First-principles data

[MS1] Na2Li2IrO4 (C2/m, No. 12), neutral O vacancy (VO) (3-fold site), 27-site supercell (remark: doubtful: the moment doesn't fit the electron count, so bands are partly filled on this k-mesh): total spin moment per cell = 1.636 μB, maximum spin magnetic moment on a single atom = 0.648 μB
[DFT-LDA] Hf3PtS8 (P2/m, No. 10), sheet, 2 monolayers: valence band maximum below the vacuum level = 6.39 eV
[vdW-DF-C09] Ir3Ni5 (Cmmm), neutral Ni vacancy (site 2 of 3), 32-atom cell: density of states within about 0.4 eV of the Fermi energy = 1.564 states/eV per atom
[r2SCAN meta-GGA] HfTi4Al2C3 (R3m, No. 160): cell parameter a = 3.109 Å, lattice parameter c = 49.01 Å
[HSE06 hybrid DFT] ZrIrCuAl (F-43m, No. 216), (110) facet, 8.9 Å thick layer: density of states within about 0.2 eV of the Fermi energy = 0.401 states/eV per atom
[HSE06 hybrid DFT] Sr3SeTe2 (Immm, No. 71): mean atomic volume = 35.3 A^3/atom
[HSE06 hybrid DFT] In6N5As (P31m), neutral In vacancy (site 3 of 3), 36-atom cell, from the pure elements (remark: doubtful: it includes the strain energy of another functional's geometry): formation energy E_f = 3.93 eV
[r2SCAN+D3(BJ)-ATM] SbAsTe3 (Pnma, No. 62), sheet, layer count 1: energy of cleavage = 0.32 J/m2